First-principles data

Formula & Symmetry & Case & Theory & Remark & Surface energy per unit area [J m⁻²] \\
\hline
P1 Rh1 Ta1 & Pnma & (010) facet, 7.5 Å thin film & DFT-HSE06 & doubtful: it includes the strain energy of another functional's geometry & 2.34 \\
Ti5MoZn4 & P4/mmm & (110) surface, 6.7 Å film & HISS & doubtful: it includes the strain energy of another functional's geometry & 2.20 \\
Ca2NBr & R-3m & (11-20) surface, 3.7 Å film & DFT (LDA) & doubtful: it includes the strain energy of another functional's geometry & 0.72 \\
As1 Rh2 Si1 Sr1 & I4mm & (100) facet, 4.1 Å thin film & SevenNet-0 (machine-learned potential) & - & 1.02 \\
Pd2InAl & P4/mmm & (110) surface, 13.0 Å film & DFT-HSE06 & doubtful: it includes the strain energy of another functional's geometry & 1.12 \\
Ge1 O4 V1 & I4$_{1}$md & (110) facet, 8.9 Å thin film & mBEEF & doubtful: it includes the strain energy of another functional's geometry & 0.93 \\
As1 O6 Sb1 Sr1 & P312 & (11$\bar{2}$0) facet, 5.1 Å thin film & DFT-PBEsol & - & 0.88 \\
Pd4 Rh1 Ti5 & P4/mmm & (101) facet, 8.4 Å thin film & rVV10 & doubtful: it includes the strain energy of another functional's geometry & 2.24 \\
Ge1 Ir1 Y2 & P2$_{1}$/m & (100) facet, 10.7 Å thin film & DFT-PBEsol & - & 1.22 \\
Co2 Ti2 Y1 & I4/mmm & (100) facet, 16.4 Å thin film & r2SCAN+rVV10 & - & 2.17 \\
La2 Sb2 Y1 & P4/mbm & (101) facet, 7.7 Å thin film & DFT-r2SCAN & doubtful: it includes the strain energy of another functional's geometry & 1.15 \\
Al6 Co1 Ni1 & R3m & (11$\bar{2}$0) facet, 5.5 Å thin film & r2SCAN+rVV10 & doubtful: it includes the strain energy of another functional's geometry & 1.40 \\
Mg4 Zr5 & I4/mmm & (100) facet, 4.7 Å thin film & PET-OMat-S (machine-learned potential) & - & 1.34 \\
Fe1 Mn1 Ni3 Pt1 & P4mm & (110) facet, 5.6 Å thin film & DFT-HSE06 & doubtful: it includes the strain energy of another functional's geometry & 1.68 \\
K2NiF4-type potassium tetrafluorocobaltate(II) & - & (001) facet, 6.5 Å thin film & DFT (LDA) & - & 0.34 \\
Ag2 Ba1 Se2 Si1 Te2 & Fmm2 & (110) facet, 7.3 Å thin film & DFT-HSE06 & - & 0.18 \\